Computed values

1. tetragonal Ti4CoAg [P4/mmm]: EAM (force field) (remark: doubtful: it relaxed to a cell whose proportions differ from the given one's by over 8%) lowest ω_opt(Γ) (< 0 if imaginary) 77.20 cm⁻¹
2. tetragonal Nb7Mo [I4/mmm]: r2SCAN lowest ω_opt(Γ) (< 0 if imaginary) 105.9 cm⁻¹
3. Rh5CoAl6 [Cmmm]: PBEsol lowest ω_opt(Γ) (< 0 if imaginary) 140.4 cm⁻¹
4. hexagonal Zn4Pd2GaAl [P-6m2]: PET-OMat-S (machine-learned potential) lowest ω_opt(Γ) (< 0 if imaginary) 48.94 cm⁻¹
5. orthorhombic Sr2Au2Bi [Cmmm]: MACE-MPA-0 (machine-learned potential) lowest ω_opt(Γ) (< 0 if imaginary) 39.61 cm⁻¹
6. tetragonal CaSc2Te4 [I422]: PET-OMat-S (machine-learned potential) lowest ω_opt(Γ) (< 0 if imaginary) 19.52 cm⁻¹
7. ScPt5As [P4/mmm]: PBEsol lowest ω_opt(Γ) (< 0 if imaginary) 84.07 cm⁻¹
8. orthorhombic YNiGeSi [Cmcm]: PET-OMat-S (machine-learned potential) lowest ω_opt(Γ) (< 0 if imaginary) 69.49 cm⁻¹